DFT results

Crystal & Space group & System & measured & Method & Remark & Result \\
\hline
trigonal Ni4Cu3In7 & #156 & at 20 GPa & - & PBEsol & doubtful & D_calc 9.763 g/cc; nearest-neighbor distance averaged over all atoms 2.536 Å; shortest center-to-vertex distance in the In coordination polyhedron 2.531 Å; maximum first-shell In–neighbour separation r_max 3.191 Å; dilatation ΔV/V -21.36 % \\
tetragonal EuCa & #123 & - & - & PBEsol & not the ground state & D_calc 4.053 g/cc; nearest-neighbor distance averaged over all atoms 3.745 Å; lattice parameter along the a axis 3.745 Å; c-axis lattice parameter 5.608 Å; avg. NN distance at the Eu site (12 neighbors) 3.820 Å \\
tetragonal NaBaHfBiO6 & #129 & - & - & r2SCAN & - & D_calc 7.501 g/cc; nearest-neighbor distance averaged over all atoms 2.222 Å; lattice parameter along the a axis 5.854 Å; c-axis lattice parameter 8.317 Å \\
orthorhombic ZrCoSi4 & #38 & - & - & PBEsol & - & D_calc 5.219 g/cc; nearest-neighbor distance averaged over all atoms 2.455 Å; lattice parameter along the a axis 3.675 Å; lattice parameter b 3.537 Å; c-axis lattice parameter 12.85 Å; avg. NN distance at the Co site (10 neighbors) 2.515 Å \\
tetragonal Zr5CN4 & #87 & - & - & PBE & - & D_calc 7.071 g/cc; nearest-neighbor distance averaged over all atoms 2.296 Å; lattice parameter along the a axis 7.302 Å; c-axis lattice parameter 4.618 Å; avg. NN distance at the Zr site (6 neighbors) 2.309 Å \\
rhombohedral GeBi2SeTe3 & #160 & - & - & rev-vdW-DF2 & - & D_calc 7.231 g/cc; nearest-neighbor distance averaged over all atoms 3.004 Å; lattice parameter along the a axis 4.290 Å; c-axis lattice parameter 41.16 Å; avg. NN distance at the Bi site (6 neighbors) 3.083 Å \\
trigonal RuNi3Cu2Al4 & #156 & - & - & PBEsol & - & D_calc 6.332 g/cc; nearest-neighbor distance averaged over all atoms 2.389 Å; lattice parameter along the a axis 3.980 Å; c-axis lattice parameter 9.793 Å; avg. NN distance at the Ru site (11 neighbors) 2.590 Å \\
hexagonal tricopper silicide (Cu3Si) & #187 & - & - & PBEsol & - & D_calc 7.639 g/cc; nearest-neighbor distance averaged over all atoms 2.504 Å; lattice parameter along the a axis 2.612 Å; c-axis lattice parameter 8.046 Å; avg. NN distance at the Si site (12 neighbors) 2.553 Å \\
cubic Bi2Pb2O7 & #227 & - & - & r2SCAN & - & D_calc 9.117 g/cc; nearest-neighbor distance averaged over all atoms 2.207 Å; lattice parameter along the a axis 11.12 Å; avg. NN distance at the Bi site (6 neighbors) 2.132 Å \\
rock salt zinc oxide & - & -0.8% biaxial strain in the (001) plane & unstrained ZnO (rock salt, Fm-3m): density = 6.91 g/cm³ & PBEsol & - & D_calc 6.967 g/cc; nearest-neighbor distance averaged over all atoms 2.120 Å; shortest center-to-vertex distance in the O coordination polyhedron 2.120 Å; maximum first-shell O–neighbour separation r_max 2.158 Å; εzz (z normal to the (001) plane) 0.973 % \\
orthorhombic LiNO2 & #44 & - & - & PBEsol & - & D_calc 2.183 g/cc; nearest-neighbor distance averaged over all atoms 1.502 Å; lattice parameter along the a axis 3.177 Å; lattice parameter b 5.073 Å; c-axis lattice parameter 4.998 Å; avg. NN distance at the Li site (7 neighbors) 2.247 Å \\
BaSnCO & P3m1 & - & - & rev-vdW-DF2 & - & D_calc 5.688 g/cc; nearest-neighbor distance averaged over all atoms 2.244 Å; lattice parameter along the a axis 3.806 Å; c-axis lattice parameter 6.611 Å; avg. NN distance at the Ba site (3 neighbors) 2.428 Å \\